Simulation summary

tetragonal Cd5TeS4 (space group I-4, No. 82) | HSE06 | computed least direct gap 1.91 eV; vs experiment: CdS0.8Te0.2 (alloy, wurtzite, P63mc): optical gap = 2.0 eV (film, direct allowed transition, optical transmission)
Zr2TiN (space group Immm) | r2SCAN | resistivity at 300 K of a square wire 8 nm wide in r2SCAN, with any correction for spin-orbit coupling 29.4 μΩ cm | Drude lifetime of the electrons at 300 K in r2SCAN, with any correction for spin-orbit coupling 11.2 fs | phonon-limited resistivity at 77 K by Ziman's formula in r2SCAN, with any correction for spin-orbit coupling 4.41 μΩ cm | plasma energy in r2SCAN, with any correction for spin-orbit coupling 3.52 eV | rise of the phonon-limited resistivity with temperature at 300 K in r2SCAN, with any correction for spin-orbit coupling 0.387 % per K | ratio of the highest to the lowest resistivity by direction in r2SCAN, with any correction for spin-orbit coupling 2.52
rhombohedral Ga2Sr3O6 (space group R-3, No. 148) | r²SCANh | computed least direct gap 4.29 eV | computed band gap with spin-orbit coupling 4.28 eV | density 4.67 g/cm³ | energy above competing phases 45 meV/atom
hexagonal CuKTe (space group P63/mmc, No. 194) | r2SCAN | lattice thermal conductivity in its best direction at 300 K by the Boltzmann equation in r2SCAN 3.69 W/(m K)
tetragonal Al4PdTi3 (space group P4/mmm, No. 123), (001) face | r2SCAN | work function 4.3 eV
Zn3MoN4 (space group Pmn21) | r2SCAN | lattice thermal conductivity in its best direction at 300 K by the Boltzmann equation in r2SCAN 35.11 W/(m K)
cubic PdNb3 (space group Pm-3n, No. 223), (211) face | r2SCAN | work function 4.0 eV
CuCdGaS3 (space group Cc), temperature: 600, bands: hse06, carriers: holes, doping: 19 | strained cells' stresses (r²SCAN+rVV10) | longitudinal modulus, as AMSET was given it 114 GPa
cubic Ge3P4 (space group P-43m, No. 215), (100) face | r2SCAN | ionization energy 5.2 eV
triclinic KNdS2O8 (space group P-1, No. 2) | the Bethe-Salpeter equation for an X-ray absorption spectrum (on r²SCAN's bands) | cross-section at the first peak of the S K edge by the Bethe-Salpeter equation 0.87 Mb
SrLaMgTaO6 (space group Pc) | r²SCAN+rVV10 | formation energy -3.5 eV/atom
Sc4Sb3Se (space group Cmmm) | r²SCAN+rVV10 | volume 24 Å³/atom
MnGaGeO5 (space group Pnnm) | PBEsol+DMFT at 600 K with no U on the anions | photon energy at which an insulator's absorption reaches 5 per μm by DMFT 3.8 eV | absorption coefficient at 633 nm by DMFT 1.6 per μm | reflectance at 633 nm by DMFT 13 % | gap of the paramagnet in DMFT's optics 1.9 eV | solar absorptance of an insulator's 200 nm film by DMFT 14 %
rhombohedral AlGeTe (space group R-3m, No. 166) | r2SCAN | density 4.32 g/cm³ | energy above competing phases -37 meV/atom | cohesive energy 3.60 eV/atom
orthorhombic W5Nb (space group Cmmm, No. 65) | r²SCAN, from the optical spectrum | plasma energy of the free electrons 6.86 eV
Zr5O2N5 (space group C2/m) | phonons alone in r²SCAN, at 300 K | mean free path of electrons at 300 K in r2SCAN 7.2 nm